First-principles data

[r2SCAN+rVV10 shifted to the HSE06 gap] C9H11ClCuN6 (space group Pmn21): refractive index at long wavelengths = 1.69, electronic permittivity = 2.85, refractive index at 589 nm = 1.71, birefringence at long wavelengths = 0.166, birefringence at 589 nm = 0.187, Abbe number = 34
[r2SCAN+rVV10 shifted to the HSE06 gap] SbSCl9 (trichlorosulfonium hexachloroantimonate) (space group R-3m): refractive index at long wavelengths = 1.93, electronic permittivity = 3.73, refractive index at 589 nm = 2.00, birefringence at long wavelengths = 0.072, birefringence at 589 nm = 0.079, Abbe number = 17
[r2SCAN+rVV10 shifted to the HSE06 gap] Fr2OsO3 (space group P63/mmc): refractive index at long wavelengths = 1.81, electronic permittivity = 3.26, refractive index at 589 nm = 1.85, birefringence at long wavelengths = 0.051, birefringence at 589 nm = 0.045, Abbe number = 22
[r2SCAN+rVV10 shifted to the HSE06 gap] AcCuCl4 (space group I41/a): refractive index at long wavelengths = 1.88, electronic permittivity = 3.52, refractive index at 589 nm = 1.91, birefringence at long wavelengths = 0.016, birefringence at 589 nm = 0.020, Abbe number = 34
[r2SCAN+rVV10 shifted to the HSE06 gap] Ag2HgGeTe3S (space group Cm): refractive index at long wavelengths = 3.31, electronic permittivity = 10.9, refractive index at 589 nm = 3.51, birefringence at long wavelengths = 0.477, birefringence at 589 nm = 0.596, onset of direct absorption at 1 per μm = 0.80 eV
[r2SCAN shifted to the HSE06 gap] SmZn3P3 (space group P63/mmc): refractive index at long wavelengths = 3.38, electronic permittivity = 11.4, refractive index at 589 nm = 4.38, birefringence at long wavelengths = 0.057, birefringence at 589 nm = 0.697, onset of direct absorption at 1 per μm = 1.97 eV
[r2SCAN shifted to the HSE06 gap] orthorhombic cadmium stannate: refractive index at long wavelengths = 2.07, electronic permittivity = 4.30, refractive index at 589 nm = 2.16, birefringence at long wavelengths = 0.016, birefringence at 589 nm = 0.011, onset of direct absorption at 1 per μm = 2.79 eV
[r2SCAN+rVV10 shifted to the HSE06 gap] RbK2InBr4 (space group P2/m): refractive index at long wavelengths = 1.79, electronic permittivity = 3.19, refractive index at 589 nm = 1.84, birefringence at long wavelengths = 0.009, birefringence at 589 nm = 0.010, Abbe number = 19
[r2SCAN+U shifted to the HSE06 gap] Fe2VO4 (space group C2/m): refractive index at long wavelengths = 2.32, electronic permittivity = 5.37, refractive index at 589 nm = 2.58, birefringence at long wavelengths = 0.090, birefringence at 589 nm = 0.174, onset of direct absorption at 1 per μm = 2.35 eV
[r2SCAN shifted to the HSE06 gap] Na2MgNpSe4 (space group P2/m): refractive index at long wavelengths = 2.38, electronic permittivity = 5.67, refractive index at 589 nm = 2.63, birefringence at long wavelengths = 0.202, birefringence at 589 nm = 0.287, onset of direct absorption at 1 per μm = 2.23 eV
[r2SCAN+U shifted to the HSE06 gap] NiCo2Ti3(PO4)6 (space group R3): refractive index at long wavelengths = 1.84, electronic permittivity = 3.38, refractive index at 589 nm = 1.89, birefringence at long wavelengths = 0.024, birefringence at 589 nm = 0.023, Abbe number = 22
[r2SCAN shifted to the HSE06 gap + SOC] K3Th2NpN6 (space group C2/m): refractive index at long wavelengths = 2.42, electronic permittivity = 5.88, refractive index at 589 nm = 2.71, birefringence at long wavelengths = 0.453, birefringence at 589 nm = 0.696, onset of direct absorption at 1 per μm = 2.01 eV
[r2SCAN shifted to the HSE06 gap] RaGaAtO6 (space group P312): refractive index at long wavelengths = 1.94, electronic permittivity = 3.75, refractive index at 589 nm = 2.02, birefringence at long wavelengths = 0.060, birefringence at 589 nm = 0.082, onset of direct absorption at 1 per μm = 3.12 eV
[r2SCAN shifted to the HSE06 gap] Sr2CaMoN4 (space group Pmn21): refractive index at long wavelengths = 2.28, electronic permittivity = 5.18, refractive index at 589 nm = 2.40, birefringence at long wavelengths = 0.041, birefringence at 589 nm = 0.053, Abbe number = 14
[r2SCAN+rVV10 shifted to the HSE06 gap] Cd(IO3)2 (cadmium iodate) (space group P212121): refractive index at long wavelengths = 2.03, electronic permittivity = 4.11, refractive index at 589 nm = 2.08, birefringence at long wavelengths = 0.036, birefringence at 589 nm = 0.041, Abbe number = 25
[r2SCAN+rVV10 shifted to the HSE06 gap] C16H12Br2CuN8 (space group P-1): refractive index at long wavelengths = 1.83, electronic permittivity = 3.35, refractive index at 589 nm = 1.89, birefringence at long wavelengths = 0.280, birefringence at 589 nm = 0.322, Abbe number = 18